DFT results

Rb2BaMo2O8 in R-3m, electrons
functional: HSE06 + spin-orbit coupling
Seebeck coefficient at 900 K and a carrier concentration of 1e+18 cm⁻³: -815 uV/K
Seebeck coefficient at 900 K and a carrier concentration of 1e+19 cm⁻³: -617 uV/K
Seebeck coefficient at 900 K and a carrier concentration of 1e+20 cm⁻³: -419 uV/K
Seebeck coefficient at 900 K and a carrier concentration of 1e+21 cm⁻³: -223 uV/K